First-principles data

r2SCAN-D4/SMD//B3LYP-D4 gives OH⁻-mediated Si–Ge bond scission in the SiGe model cluster Si(GeH3)(OH)2-GeH3 in water (no added explicit waters, c(etchant) = 1 mol dm⁻³, via an associative pathway) (remark: this method missed its lab check; with so few waters the separated reactants lie too high, so the etchant seems too reactive) a Gibbs energy of the reactant complex relative to the separated reactants (25 °C) of -66.3 kJ/mol, a Gibbs energy of the first transition state relative to the separated reactants (Si-O forms and H transfer, 25 °C) of -7.4 kJ/mol, a Gibbs energy of the first intermediate relative to the separated reactants (adduct, 25 °C) of -63.3 kJ/mol, a Gibbs energy of the second intermediate relative to the separated reactants (with the bond broken and a new group on the center, 25 °C) of -100.4 kJ/mol, a Gibbs energy of the third transition state relative to the separated reactants (H transfer, 25 °C) of -93.9 kJ/mol and a Gibbs energy of the product complex relative to the separated reactants (25 °C) of -140.8 kJ/mol. LC-ωPBE-D3(BJ)/SMD//B3LYP-D4 predicts that the aqueous cleavage of the Sn-O bond of Sn(OH)3-OSn(OH)3 (a cluster model of SnO2) by water (4 further explicit waters, in pure water, hydrolysis) (remark: this method missed its lab check; includes the metal's uptake of water; the metal may hold too few waters; forms with a further bridge, which can be much lower, were left out) has a Gibbs energy of the reactant complex relative to the separated reactants (25 °C) of -101.5 kJ/mol, a Gibbs energy of the transition state relative to the separated reactants (Sn-O breaks and H transfer, 25 °C) of -58.3 kJ/mol and a Gibbs energy of the product complex relative to the separated reactants (25 °C) of -76.0 kJ/mol. LC-ωPBE-D3(BJ)/SMD//B3LYP-D4 predicts that OH⁻ cleavage of the Si-O bond in SiH(GeH3)2-OH, a cluster model of SiGe, in aqueous solution (3 extra explicit H2O, [etchant] = 1 M, associative pathway) (remark: this method missed its lab check) has a Gibbs energy of the reactant complex relative to the separated reactants (25 °C) of -13.4 kJ/mol, a Gibbs energy of the first transition state relative to the separated reactants (Si-O forms, 25 °C) of 41.9 kJ/mol, a Gibbs energy of the intermediate relative to the separated reactants (adduct, 25 °C) of 14.2 kJ/mol, a Gibbs energy of the second transition state relative to the separated reactants (Si-O breaks and H transfer, 25 °C) of 45.0 kJ/mol and a Gibbs energy of the product complex relative to the separated reactants (25 °C) of -12.4 kJ/mol. LC-ωPBE-D3(BJ)/SMD//B3LYP-D4 gives the aqueous cleavage of the Si-B bond of SiF3-BH3⁻ (a cluster model of boron-doped silicon) by water (3 further explicit waters, in pure water, associative path) (remark: this method missed its lab check) a Gibbs energy of the reactant complex relative to the separated reactants (25 °C) of 28.9 kJ/mol, a Gibbs energy of the first transition state relative to the separated reactants (Si-O forms and 2 H transfers, 25 °C) of 118.2 kJ/mol, a Gibbs energy of the first intermediate relative to the separated reactants (adduct, 25 °C) of 98.2 kJ/mol, a Gibbs energy of the second transition state relative to the separated reactants (H transfer, 25 °C) of 136.2 kJ/mol, a Gibbs energy of the second intermediate relative to the separated reactants (adduct, 25 °C) of 2.8 kJ/mol and a Gibbs energy of the third transition state relative to the separated reactants (Si-B breaks, 25 °C) of 27.8 kJ/mol. LC-ωPBE-D3(BJ)/SMD//B3LYP-D4 gives the aqueous cleavage of the Si-Sb bond of SiH2(OH)-SbH2 (a cluster model of antimony-doped silicon) by water (helped by H3PO4) (direct mechanism with no adduct intermediate, 3 additional explicit waters, etchant concentration 1 mol/L) (remark: this method missed its lab check) a Gibbs energy of the reactant complex relative to the separated reactants (25 °C) of 22.6 kJ/mol, a Gibbs energy of the first transition state relative to the separated reactants (Si-O forms, Si-Sb breaks and H transfer, 25 °C) of 78.1 kJ/mol, a Gibbs energy of the intermediate relative to the separated reactants (with the bond broken and a new group on the center, 25 °C) of 60.1 kJ/mol, a Gibbs energy of the second transition state relative to the separated reactants (H transfer, 25 °C) of 66.3 kJ/mol and a Gibbs energy of the product complex relative to the separated reactants (25 °C) of -48.7 kJ/mol. PBE0-D3(BJ)/SMD//B3LYP-D4 predicts that the rupture of the Si–N linkage of Si(NH2)3–N(SiH3)2 (a molecular model of silicon nitride) by H3PO4 and H3O⁺ acting together in water (associative mechanism, 3 additional explicit waters, preformed etchant complex at 1 mol/L) (remark: this method missed its lab check) has a Gibbs energy of the reactant complex relative to the separated reactants (25 °C) of -34.6 kJ/mol, a Gibbs energy of the first transition state relative to the separated reactants (Si-O forms, 25 °C) of -12.5 kJ/mol, a Gibbs energy of the second intermediate relative to the separated reactants (adduct, 25 °C) of -78.5 kJ/mol and a Gibbs energy of the third transition state relative to the separated reactants (Si-O forms, 25 °C) of -67.0 kJ/mol. ωB97M-V/SMD//B3LYP-D4 gives hydrolytic Sn–N bond cleavage with H3O⁺ in acidic aqueous solution (oxidised tin nitride surface modelled as a Sn(OH)3-NHSn(OH)3 cluster) (with 3 extra water molecules treated explicitly, 1 mol L⁻¹ etchant, via hydrolysis) (remark: this method missed its lab check; includes the metal's uptake of water; the metal may hold too few waters; forms with a further bridge, which can be much lower, were left out) a Gibbs energy of the reactant complex relative to the separated reactants (25 °C) of -109.9 kJ/mol and a Gibbs energy of the product complex relative to the separated reactants (25 °C) of -132.2 kJ/mol. LC-ωPBE-D3(BJ)/SMD//B3LYP-D4 gives the aqueous cleavage of the Si-O bond of SiH(CH3)2-OSiH3 (a cluster model of a silylated oxide or low-k film) by HF with H3O⁺ (3 further explicit waters, etchant at 1 mol/L, its parts already together, direct path with no adduct) (remark: this method missed its lab check) a Gibbs energy of the reactant complex relative to the separated reactants (25 °C) of 30.2 kJ/mol, a Gibbs energy of the transition state relative to the separated reactants (Si-F forms, Si-O breaks and 2 H transfers, 25 °C) of 71.5 kJ/mol and a Gibbs energy of the product complex relative to the separated reactants (25 °C) of 17.8 kJ/mol. LC-ωPBE-D3(BJ)/SMD//B3LYP-D4 gives the SiF3-SiH(SiH3)2 + HO2⁻ reaction in water (Si–Si bond oxidation, silicon cluster model) (with 3 extra water molecules treated explicitly, 1 mol L⁻¹ etchant, oxidation via a multistep mechanism) (remark: this method missed its lab check) a Gibbs energy of the reactant complex relative to the separated reactants (25 °C) of 15.4 kJ/mol, a Gibbs energy of the intermediate relative to the separated reactants (adduct, 25 °C) of -53.8 kJ/mol, a Gibbs energy of the second transition state relative to the separated reactants (Si-O forms, Si-Si breaks, O-O breaks and H transfer, 25 °C) of 9.8 kJ/mol and a Gibbs energy of the product complex relative to the separated reactants (25 °C) of -577.9 kJ/mol. LC-ωPBE-D3(BJ)/SMD//B3LYP-D4 gives the OH⁻/N(CH3)4⁺ etching of the Ge-H bond of the GeH(SiH3)2-H cluster (model for SiGe) in water (3 extra explicit H2O, [preassociated etchant] = 1 M, direct route, no adduct) (remark: this method missed its lab check) a Gibbs energy of the reactant complex relative to the separated reactants (25 °C) of 24.3 kJ/mol, a Gibbs energy of the intermediate relative to the separated reactants (with the bond broken and a new group on the center, 25 °C) of 117.2 kJ/mol, a Gibbs energy of the second transition state relative to the separated reactants (H transfer, 25 °C) of 118.2 kJ/mol and a Gibbs energy of the product complex relative to the separated reactants (25 °C) of 20.9 kJ/mol. r2SCAN-D4/SMD//B3LYP-D4 gives Si–Si bond scission by OH⁻ in water for the silicon model cluster Si(SiH3)F2–SiH3 (6 extra explicit H2O, [etchant] = 1 M, associative pathway) (remark: this method missed its lab check) a Gibbs energy of the reactant complex relative to the separated reactants (25 °C) of 23.5 kJ/mol, a Gibbs energy of the first intermediate relative to the separated reactants (adduct, 25 °C) of -49.1 kJ/mol, a Gibbs energy of the second intermediate relative to the separated reactants (with the bond broken and a new group on the center, 25 °C) of -13.5 kJ/mol, a Gibbs energy of the third transition state relative to the separated reactants (2 H transfers, 25 °C) of -20.4 kJ/mol and a Gibbs energy of the product complex relative to the separated reactants (25 °C) of -157.1 kJ/mol. ωB97M-V/SMD//B3LYP-D4 predicts that the aqueous cleavage of the Si-Si bond of Si(SiH3)F2-SiH3 (a cluster model of silicon) by F⁻ (6 further explicit waters, etchant at 1 mol/L, associative path) (remark: this method missed its lab check) has a Gibbs energy of the reactant complex relative to the separated reactants (25 °C) of 6.8 kJ/mol, a Gibbs energy of the first transition state relative to the separated reactants (Si-F forms and Si-O forms, 25 °C) of 40.9 kJ/mol, a Gibbs energy of the first intermediate relative to the separated reactants (adduct, 25 °C) of 5.6 kJ/mol, a Gibbs energy of the second transition state relative to the separated reactants (Si-Si breaks, 25 °C) of 43.4 kJ/mol, a Gibbs energy of the second intermediate relative to the separated reactants (with the bond broken and a new group on the center, 25 °C) of 26.0 kJ/mol and a Gibbs energy of the third transition state relative to the separated reactants (H transfer, 25 °C) of 27.7 kJ/mol.